DFT results

Cu_i in 4H-silicon carbide in P6_3mc, no. 186 was studied in r2SCAN with HSE06 band edges + a hydrogenic model with r2SCAN's band mass (remark: a lower state may be missing; less sure for a partly filled d or f shell; the host's gap may be too narrow), where its (+/0) donor level above the valence band equals 3.09 eV and its donor ionization energy (+/0) equals 0.05 eV.
Sn 2-atom cluster on α-cristobalite SiO2(101) with 4.9 F per square nanometre (unreacted with the surface) was studied in HSE06+D3(BJ)//r2SCAN+rVV10 (remark: the same calculation in r2SCAN+rVV10 missed its lab check; the flat form isn't level), where its energy of the heaped or upright form less the flat-lying form equals 0.03 eV.
Within r2SCAN-D4//ωB97X-D3(BJ), the gas-phase ion-pair formation e⁻ + WF5(OEt) → WF4(OEt)⁺ + F⁻ + e⁻ (remark: not checked against measurements) is found to have a thermochemical reaction threshold ΔE(0 K) of 9.48 eV.
Within PBE0-D3(BJ)/SMD//B3LYP-D4, aqueous-phase hydrolysis of the Si–O linkage in Si(CH3)(OH)2-OSiH3, a cluster mimicking a low-dielectric-constant organosilicate, with the assistance of H3PO4 (3 further explicit waters, etchant at 1 mol/L, associative path) (remark: this method missed its lab check) is found to have a ΔG(separated reactants → reactant complex) at 25 °C of 10.7 kJ mol⁻¹, an activation free energy from the separated reactants to the first transition state (Si–O bond formation) at 25 °C of 83.1 kJ mol⁻¹, a free energy of the adduct intermediate relative to the isolated reactants at 25 °C of 78.1 kJ mol⁻¹, a relative Gibbs energy of TS2 at 25 °C (Si-O cleavage and 2 H transfers, separated reactants set to zero) of 92.6 kJ mol⁻¹ and a product-complex free energy at 25 °C, referenced to the free reactants of 31.1 kJ mol⁻¹.
The reaction Be (adatom) + Al (top layer) → Be (top layer) + Al (adatom) (incorporation of an adatom) on clean AlN (10-10) (1.23 nm² cell) was studied in r2SCAN+rVV10, where its Bader charge of the Be atom (as an adatom) equals 0.35 e and its Bader charge of the Be atom (in the top layer) equals 1.73 e.
Within transition-state theory on r2SCAN+rVV10, the reaction Ru(tmm)(CO)3 → Ru(tmm)(CO)2* + CO* (Ru(tmm)(CO)3 = tricarbonyl(trimethylenemethane)ruthenium) at a full inhibitor layer of 1,3-dimethylimidazol-2-ylidene (bound by IMe → C5H7N2* + ½ H2; 3.4 per nm²), less one molecule per cell, on bare Cu(111) surface (1.48 nm² cell, gas at 10 Pa) (remark: not checked against measurements; the inhibitors move aside, over an unknown barrier; with estimated vibrations) is found to have an Ea(from adsorbed state, 250 °C) in the Arrhenius rate law of 0.60 eV, a log10 A (s⁻¹), reaction from the adsorbed state, 250 °C of 13.0, a log10[k(250 °C)/s⁻¹] for the adsorbed precursor state reacting of 7.3, a common logarithm of the rate coefficient for the reverse process (per second) at 250 °C of 7.5 and a log10(forward TOF / s⁻¹) at 250 °C, without the back reaction of -1.6.
t-HfO2 (space group P42/nmc) co-doped with 12.5% Y and 6.25% Ce on cation sites plus 3.12% compensating V_O per O site (stress-free, one quasi-random Hf26Y4Ce2O62 cell) was studied in HSE06 (remark: not checked against measurements; the tetragonal cell is distorted, and is tetragonal only on average), where its calculated energy gap (counting any defect levels) equals 3.68 eV.
SiClI* ⟶ SiI* + Cl* at the Si-terminated (011) facet of RhSi (MnP structure type, lattice constants b < a < c) was studied in RPBE//rev-vdW-DF2 (remark: not checked against measurements), where its ΔrE for separately adsorbed species equals -0.26 eV.
the Ge-Ge bond-breaking step in germanium etching by aqueous F⁻ (cluster model Ge(GeH3)2(OH)-GeH3) (3 further explicit waters, etchant at 1 mol/L, direct path with no adduct) was studied in LC-ωPBE-D3(BJ)/SMD//B3LYP-D4 (remark: this method missed its lab check; no saddle was found, so a constrained structure stands in for it), where its Gibbs free energy of the first transition state (Ge-F bond formation and Ge-Ge bond cleavage) relative to the separated reactants at 25 °C equals 139.7 kJ mol⁻¹.
Within TASK, near-interface H interstitial in Si4O5N2/Si(001) (4.3 Å into the amorphous Si4O5N2 from interface 1, bonded to 1 N at charge +1, bonded to 1 Si at charge -1) (remark: one site in one model; the same calculation in HSE06 missed its lab check) is found to have an Et − Ev (+1/-1), Si of 0.37 eV.
RhCl(PF3) adsorbed on Rh(111) already carrying 6.0 Cl adatoms per square nanometre (1.01 nm² cell) was studied in rev-vdW-DF2 (remark: this method missed its lab check on clean surfaces; the layer rearranges into a higher form than its reference, and a lower one may exist; an adsorbed state may be short-lived), where its formation energy relative to Rh(s), HCl(g), HF(g), PH3(g) and H2(g) equals -1.76 eV and its E_ads − E_ads(clean surface), positive if weaker equals 1.44 eV.
A Zn atom (neighbours O at 1.88, 1.89, 2.03 and 2.04 Å; nearest metal In at 2.79 Å; 4.38 Å from the defect) at an O vacancy (charge +1; the missing O was bonded to 1 In, 2 Ga and 1 Zn; nearest metals Ga at 1.8 Å, Ga at 1.9 Å, In at 2.7 Å, Zn at 2.9 Å and Zn at 3.7 Å) in low-density amorphous InGaZnO4 (5.24 g/cm³) was studied in LAK on r2SCAN geometries (remark: not checked against measurements; a learned potential made the glass; the isotropic part lacks core polarization; this form is never the stable one in HSE06), where its isotropic ⁶⁷Zn hyperfine coupling constant equals 10.3 MHz, its ⁶⁷Zn HFC tensor principal value of least magnitude equals 9.7 MHz, its principal value of A(⁶⁷Zn) with the second-largest magnitude equals 9.9 MHz and its principal ⁶⁷Zn HFCC (largest in magnitude) equals 11.3 MHz.